According to r2SCAN with spin–orbit coupling + Boltzmann transport with a constant mean free path, Hf2Ag (space group I4/mmm) (r2SCAN structure) (remark: not checked against measurements) has a transverse orbital magnetoresistance ratio averaged over three axes for field times mean free path of 100 T nm of 0.53 %, a transverse orbital magnetoresistance ratio averaged over three axes for field times mean free path of 1000 T nm of 22 %, an orbital LMR at B × MFP = 100 T nm (mean of three axes) of 0.49 % and an orbital LMR at B × MFP = 1000 T nm (mean of three axes) of 15 %.